rVV10 run on α-As2Te3 (C2/m), Cd substituting for As (6-fold site), 1 in 12 (remark: doubtful: it relaxed to a cell whose proportions differ from the given one's by over 8%) finished: energy of substitution = -0.1 eV
r2SCAN+rVV10 run on Cu2GeO4 (#15), Ge-site Pb (Pb_Ge), 1 in 4 (remark: doubtful: it includes the strain energy of another functional's geometry) finished: energy of substitution = 2.9 eV
PET-OMAD-S (machine-learned potential) run on AuC2InTi4 (#187), In-site Al (Al_In), 1 in 4 finished: energy of substitution = 0.0 eV
MACE-MPA-0 (machine-learned potential) run on In3Pt2 (#164), In-site Ir (Ir_In) (6-fold site), 1 in 18 finished: energy of substitution = 1.6 eV
r2SCAN+D3(BJ)-ATM run on In4GaBAs6 (P1), Ge substituting for B, 1 in 4 (remark: doubtful: it includes the strain energy of another functional's geometry) finished: energy of substitution = -1.6 eV
HSE run on C4O3Ti8 (#12), C-site S (S_C) (site 3 of 3), 1 in 8 finished: energy of substitution = 0.6 eV
SG4 run on CuHfInNi (#164), Hf-site Ta (Ta_Hf), 1 in 8 (remark: doubtful: it includes the strain energy of another functional's geometry) finished: energy of substitution = 1.1 eV
PET-OMat-S+D3(BJ) (machine-learned potential) run on hafnium triselenide (#11), Se-site Bi (Bi_Se) (site 2 of 3), 1 in 24 finished: energy of substitution = 0.9 eV
PET-OMat-S (machine-learned potential) run on ScRhNiZn (F-43m), Co substituting for Ni, 1 in 8 finished: energy of substitution = 0.4 eV
LDA run on tantalum phosphide (#109), Ta-site Mo (Mo_Ta), 1 in 18 (remark: doubtful: it includes the strain energy of another functional's geometry) finished: energy of substitution = 0.6 eV
GGA-PBEsol run on Al2In3PSb4 (#160), Sb-site As (As_Sb) (site 2 of 4), 1 in 16 finished: energy of substitution = -0.3 eV
MACE-MPA-0 (machine-learned potential) run on C2Ca2CoN2 (#72), Co-site Al (Al_Co), 1 in 4 finished: energy of substitution = 1.8 eV
PET-MAD-S 1.6 (machine-learned potential) run on La4Pd2Sn5 (C2/m), Ca substituting for La (15-fold site), 1 in 12 finished: energy of substitution = 0.5 eV
GGA-PBEsol run on CdS2Te2Zn3 (#115), S-site Cl (Cl_S), 1 in 8 finished: energy of substitution = 1.1 eV
LDA run on pyrochlore-type indium disilicate, O-site H (H_O) (4-fold site), 1 in 28 (remark: doubtful: it includes the strain energy of another functional's geometry) finished: energy of substitution = 5.6 eV
rVV10 run on 4H-tin(IV) sulfide, Sn-site Rh (Rh_Sn), 1 in 8 finished: energy of substitution = 0.1 eV
GGA-PBEsol run on NbW7 (#123), Nb-site Cr (Cr_Nb), 1 in 4 finished: energy of substitution = 0.7 eV
GGA-PBEsol run on La2AuAl7 (P4mm), Ga substituting for Al (site 2 of 5), 1 in 28 finished: energy of substitution = -0.4 eV
HSE run on IrRhCuSi (F-43m), Mn substituting for Cu, 1 in 8 finished: energy of substitution = -0.8 eV
GGA-PBEsol run on Cu3Au-type Cu3Pd, Pd-site Ag (Ag_Pd), 1 in 8 finished: energy of substitution = 0.5 eV
GGA-PBEsol run on N5Sc4Y (#166), N-site O (O_N) (site 1 of 3), 1 in 15 (remark: doubtful) finished: energy of substitution = -3.2 eV
r2SCAN+rVV10 run on A-type Y2O3 (P-3m1), Ta substituting for Y, 1 in 18 finished: energy of substitution = 5.6 eV
OFR2 run on beta-digallium triselenide, Ga-site Hg (Hg_Ga) (site 2 of 2), 1 in 20 (remark: doubtful: it includes the strain energy of another functional's geometry) finished: energy of substitution = 1.6 eV
r²SCAN run on Ba2LaO9Ti3 (#10), Ti-site Mo (Mo_Ti) (site 2 of 2), 1 in 6 finished: energy of substitution = 3.7 eV
GGA-PBEsol run on HfSe (#109), Hf-site Ti (Ti_Hf), 1 in 18 finished: energy of substitution = 0.1 eV
LDA run on BiCa2Pd9 (#123), Pd-site Pt (Pt_Pd) (site 1 of 4), 1 in 18 (remark: doubtful: it includes the strain energy of another functional's geometry) finished: energy of substitution = 0.2 eV
r2SCAN+SOC run on Ca2IrRhGe4 (Amm2), Zn substituting for Ge (next to 1 Ge, 2 Ir and 1 Rh), 1 in 16 finished: energy of substitution = 0.1 eV
r2SCAN+D3(BJ)+SOC run on Rh2RuZr3 (#164), Zr-site Hf (Hf_Zr) (next to 5 Rh and 3 Ru), 1 in 18 (remark: doubtful: it includes the strain energy of another functional's geometry) finished: energy of substitution = -0.2 eV
r²SCAN run on A15 IrV3, Ir-site Sn (Sn_Ir), 1 in 8 finished: energy of substitution = 2.3 eV
rVV10 run on Hf2Zr7 (#189), Hf-site Nb (Nb_Hf), 1 in 6 (remark: doubtful: it includes the strain energy of another functional's geometry) finished: energy of substitution = 0.4 eV
PBEsol+D3 run on PSbSnZn (#24), P-site Se (Se_P), 1 in 8 (remark: doubtful: it includes the strain energy of another functional's geometry) finished: energy of substitution = -0.1 eV
N12 run on C15 TaV2 (Fd-3m), Pb substituting for Ta, 1 in 8 finished: energy of substitution = 1.6 eV